Simulation summary

compound; case; theory; remark; result
clean (100) facet of Cu; "tetrakis(dimethylamido)hafnium adsorbed on a full inhibitor layer of aniline (bound by aniline → C6H6N* + ½ H2; 3.9 per nm²), A = 1.01 nm², P = 10 Pa"; transition-state theory on rev-vdW-DF2//r2SCAN+rVV10; "not checked against measurements; with estimated vibrations"; log10 of the fractional coverage of physisorbed or chemisorbed intact molecules in equilibrium with the gas at 250 °C, not counting reactions -9.6
OH-terminated monoclinic HfO2(-111) (2.3 terminal and 2.3 bridging OH nm⁻²); reaction RuCp2 → Ru(C5H5)* + C5H5* (RuCp2 = bis(cyclopentadienyl)ruthenium), A = 1.31 nm², P = 10 Pa; transition-state theory on ωB97M-V//r2SCAN+rVV10; "r2SCAN+rVV10 missed its lab check on sticking probabilities; the adsorbed and transition states count from slightly different forms of the surface; with estimated vibrations"; decadic logarithm of the rate coefficient in s⁻¹ for reaction out of the adsorbed state at 250 °C -7.4
amorphous SiO2 with 4.1×10¹⁴ OH/cm²; "dicarbonyl(methylcyclopentadienyl)(nitrosyl)molybdenum adsorbed on a full inhibitor layer of bis(dimethylamino)dimethylsilane (bound by SiMe2(NMe2)2 + H* → SiC4H12N* + C2H7N; 2.1 per nm²), less one molecule per cell,, A = 1.45 nm² per cell"; HSE06-D3(BJ)//r2SCAN+rVV10; "not checked against measurements; one patch of a glass that a learned potential made; the reference layer relaxed to a lower form; the slab has a lower form"; adsorption energy for molecular (undissociated) adsorption, negative if favorable -0.85 eV
TiN(111) with 1 ML of O in the next N positions and H on 1/3 of the O, holding the O-MoOF3* left by O-H* + MoOF4 → O-MoOF3* + HF; reaction MoOF3* + H2 → MoHF3(OH)*, A = 0.93 nm² per cell; r2SCAN+rVV10; not checked against measurements; "E_TS − E_IS, with the adsorbed state as initial state (IS) 1.64 eV; transition-state energy relative to the separated reactants 1.54 eV; reaction energy from the separated reactants to the adsorbed products, with the surface annealed 0.50 eV"
clean (0001) facet of Ru; "reaction [C4H9O3Si]H* + RuO4 → [C4H9O3Si]RuO3(OH)* at a full inhibitor layer of butyltrihydroxysilane (bound by Si(nBu)(OH)3 → SiC4H11O3* + ½ H2; 5.1 per nm²), less one molecule per cell,, A = 1.57 nm² per cell"; r2SCAN+rVV10; "not checked against measurements; the reference layer relaxed to a lower form; the top may be a constrained point on the way into the layer"; transition-state energy relative to the separated reactants -2.74 eV
clean (110) facet of Mo; "reaction Si(OH)(OtBu)3 → Si(OtBu)3* + OH* (Si(OH)(OtBu)3 = tris(tert-butoxy)(hydroxy)silane) at a full inhibitor layer of (dimethylamino)trimethylsilane (bound by SiMe3(NMe2) → SiC5H14N* + ½ H2; 2.0 per nm²), less one molecule per cell,, A = 1.54 nm², P = 10 Pa"; transition-state theory on optB88-vdW//r2SCAN+rVV10; "not checked against measurements; from a constrained structure, not a true saddle; the product can fall back, so it assumes a further step that takes 1 s; with estimated vibrations"; "common logarithm of the net per-site reaction rate in s⁻¹ at 150 °C, competition from other reactions ignored -1.8; common logarithm of the net per-site reaction rate in s⁻¹ at 250 °C, competition from other reactions ignored -3.2; common logarithm of the net per-site reaction rate in s⁻¹ at 350 °C, competition from other reactions ignored -5.3"
clean (110) facet of W; "reaction [C4H9S]* + Hf(OiPr)4 → OiPr* + [C4H9S]Hf(OiPr)3 (Hf(OiPr)4 = tetraisopropoxohafnium) at a full inhibitor layer of butanethiol (bound by BuSH → C4H9S* + ½ H2; 6.1 per nm²), less one molecule per cell,, A = 1.48 nm², P = 10 Pa"; transition-state theory on rev-vdW-DF2//r2SCAN+rVV10; "not checked against measurements; from a constrained structure, not a true saddle; the reference layer relaxed to a lower form; with estimated vibrations"; decadic logarithm of the rate coefficient in s⁻¹ for reaction out of the adsorbed state at 250 °C -56.6
O-MoO2Br*-bearing amorphous Al2O3 surface with 7.2 OH per nm², made by O-H* + MoO2Br2 → O-MoO2Br* + HBr; H2 adsorbed, A = 1.11 nm² per cell; r2SCAN+rVV10; "one patch of a glass that a learned potential made; the slab has a lower form"; "d(H_ads–O_surf), shortest 2.48 Å; net molecular charge in the adsorbed state (Bader partitioning) 0.00 e"